Calculated properties

| Formula | Symmetry | System | Method | Remark | Result |
|---|---|---|---|---|---|
| HfS3SeZr | #156 | - | PBE+D3(BJ) | - | lowest zone-center optical phonon frequency (negative if imaginary) 27.94 cm⁻¹ |
| SiO2 | I41/amd | -2.4% uniaxial strain along [100] | SevenNet-0+D3(BJ) (machine-learned potential) | - | lowest zone-center optical phonon frequency (negative if imaginary) 302.0 cm⁻¹ |
| Na4LiBr5 | I4/mmm | +0.5% uniaxial strain along [001] | PBE | - | lowest zone-center optical phonon frequency (negative if imaginary) -100.8 cm⁻¹; average electronic part of the relative permittivity 2.913 |
| Se4Tl3V | #217 | - | PBE | - | lowest zone-center optical phonon frequency (negative if imaginary) 29.86 cm⁻¹; average electronic part of the relative permittivity 8.662; orientationally averaged refractive index in the long-wavelength limit 2.943; signed birefringence (nε − nω) 0.000 |
| HgMgO4Zn2 | #156 | shear strain of +4.5% between the [0001] and [1-100] directions | PBE | - | lowest zone-center optical phonon frequency (negative if imaginary) 28.64 cm⁻¹ |
| Al4As3P | #6 | - | PBEsol | - | lowest zone-center optical phonon frequency (negative if imaginary) 68.91 cm⁻¹ |
| MgSe2Zn | #31 | - | WC | - | lowest zone-center optical phonon frequency (negative if imaginary) 48.74 cm⁻¹ |
| L12 Ir3Zr | - | +1% (001) biaxial strain, out-of-plane dimension fixed | MACE-MPA-0 (machine-learned potential) | - | lowest zone-center optical phonon frequency (negative if imaginary) 92.14 cm⁻¹ |
| C2GeO6 | #5 | - | MACE-MPA-0 (machine-learned potential) | - | lowest zone-center optical phonon frequency (negative if imaginary) 154.1 cm⁻¹ |
| CsKPdF6 | F-43m | - | PBE | doubtful | lowest zone-center optical phonon frequency (negative if imaginary) -35.17 cm⁻¹ |
| CdMg2S4Zn | #6 | - | PBE | - | lowest zone-center optical phonon frequency (negative if imaginary) 55.90 cm⁻¹; average electronic part of the relative permittivity 4.905 |
| Ge4SSeTe2 | #12 | - | MACE-MPA-0 (machine-learned potential) | - | lowest zone-center optical phonon frequency (negative if imaginary) -80.48 cm⁻¹ |
| TaS2 | - | sheet, +1% biaxial strain in its plane | PBEsol | - | lowest zone-center optical phonon frequency (negative if imaginary) 221.9 cm⁻¹ |
| fluorite-type PtSn2 | - | (001) plane strained biaxially by -0.8% | PET-OMat-S (machine-learned potential) | - | lowest zone-center optical phonon frequency (negative if imaginary) 116.3 cm⁻¹ |
| Ca2MoNiO6 | #225 | - | PET-OMat-S (machine-learned potential) | - | lowest zone-center optical phonon frequency (negative if imaginary) -211.5 cm⁻¹ |
| wurtzite AsGa | - | -2.25% [11-20] uniaxial strain | PET-MAD-S 1.6 (machine-learned potential) | - | lowest zone-center optical phonon frequency (negative if imaginary) 64.60 cm⁻¹ |
| Au2Sr | #191 | (0001) plane strained biaxially by -1.5% | PBE+D3(BJ) | - | lowest zone-center optical phonon frequency (negative if imaginary) 46.52 cm⁻¹ |
| CaLiMg2 | #123 | (001) plane strained biaxially by +3.6% | PBE | - | lowest zone-center optical phonon frequency (negative if imaginary) 138.5 cm⁻¹ |
| AlO3Y | #167 | - | r2SCAN | - | lowest zone-center optical phonon frequency (negative if imaginary) 40.47 cm⁻¹ |
| AlBaBr2GaO3 | #190 | - | SevenNet-0 (machine-learned potential) | - | lowest zone-center optical phonon frequency (negative if imaginary) -98.49 cm⁻¹ |
| Se2Sn | - | sheet | PBE | - | lowest zone-center optical phonon frequency (negative if imaginary) -85.81 cm⁻¹ |
| AlMo2Ru | #225 | - | MACE-MPA-0 (machine-learned potential) | - | lowest zone-center optical phonon frequency (negative if imaginary) -48.69 cm⁻¹ |
| C5GeSi4 | #160 | - | PET-OMat-S (machine-learned potential) | - | lowest zone-center optical phonon frequency (negative if imaginary) 131.7 cm⁻¹ |
| CdF6PbRb2 | #123 | - | PET-MAD-S 1.6 (machine-learned potential) | - | lowest zone-center optical phonon frequency (negative if imaginary) -104.1 cm⁻¹ |
| Ga2STe | #166 | - | LDA | - | lowest zone-center optical phonon frequency (negative if imaginary) 89.63 cm⁻¹ |
| O4TeZn | #13 | - | CHGNet 0.3.0 (machine-learned potential) | - | lowest zone-center optical phonon frequency (negative if imaginary) 82.78 cm⁻¹ |
| Fe4Ni2PdPt | #25 | - | EAM (force field) | - | lowest zone-center optical phonon frequency (negative if imaginary) 99.62 cm⁻¹ |
| BeSe2Zn | #156 | shear strain of +1.5% between the [0001] and [11-20] directions | revPBE | doubtful | lowest zone-center optical phonon frequency (negative if imaginary) 72.30 cm⁻¹ |
| tetragonal O2Zr | - | - | CHGNet 0.3.0 (machine-learned potential) | - | lowest zone-center optical phonon frequency (negative if imaginary) -91.80 cm⁻¹ |
| BaSrTi2O6 | Amm2 | -1.2% biaxial strain in the (001) plane | SevenNet-l3i5+D3(BJ) (machine-learned potential) | - | lowest zone-center optical phonon frequency (negative if imaginary) 102.4 cm⁻¹ |
| alpha-Sc | - | (10-10) plane strained biaxially by +2.25% | r2SCAN | - | lowest zone-center optical phonon frequency (negative if imaginary) 119.6 cm⁻¹ |
| Cl2F4K2Ta | #123 | - | MACE-MPA-0 (machine-learned potential) | - | lowest zone-center optical phonon frequency (negative if imaginary) 36.72 cm⁻¹ |